DFT results

With r2SCAN+rVV10, we obtain for AgInSiSe4 (I-4, tetragonal) an aa component of the lattice thermal conductivity tensor at 300 K (BTE with r2SCAN force constants) of 2.15 W m⁻¹ K⁻¹, a BTE-calculated b-direction phonon thermal conductivity κph at 300 K in r2SCAN of 2.15 W m⁻¹ K⁻¹, a c-axis phonon thermal conductivity κph at T = 300 K (Boltzmann transport equation, r²SCAN meta-GGA) of 1.93 W m⁻¹ K⁻¹, a phonon MFP at 50% of cumulative κL at 300 K from the Boltzmann transport equation with r2SCAN of 72.7 nm, an isotopically pure average lattice thermal conductivity at 300 K (r2SCAN, BTE) of 2.10 W m⁻¹ K⁻¹ and a 4ph scattering rate Γ_4ph normalised by the total rate for heat-carrying modes at 300 K (BTE with r2SCAN force constants) of 14.8 %.
With the Wannier-Mott model (on r2SCAN's masses and permittivity), we obtain for SrMg2As2 (P-3m1, trigonal) (remark: by the Wannier-Mott model) a computed exciton binding energy included in the optical gap of 0.02 eV.
With r2SCAN, on the structure from r2SCAN, we obtain for MgHgO2 (R-3m, rhombohedral) a high-frequency dielectric constant calculated with r2SCAN of 4.84.
With r²SCAN, we obtain for LiYB (Cmcm, orthorhombic) a G-modulus of 27 GPa and a Young's modulus of 63 GPa.